Calculated properties

When a neutral vacant Yb site (Va_Yb) in YbCoIn5 in P4/mmm (28-atom cell) is calculated with DFT (r2SCAN), the average outward breathing displacement of the defect's nearest neighbours is -0.084 angstrom and the displacement d_max of the most displaced host atom is 0.132 angstrom.

We ran hybrid DFT (HSE06) on the (100) facet of InGa2AsSb2 in Imm2 (8.6 Å film) and found that its CBM depth below vacuum is 3.70 eV.

When the (100) facet of RbHS in Cmcm (12.2 Å film) is calculated with r²SCAN+D4, the CBM depth below vacuum is 0.97 eV.

We ran hybrid DFT (HSE06) on a Nb-for-Mo substitution (Nb_Mo) in W2MoTe6 in P-6m2 (1 in 4) (remark: doubtful: it includes the strain energy of another functional's geometry) and found that its substitution energy E_sub is -0.49 eV.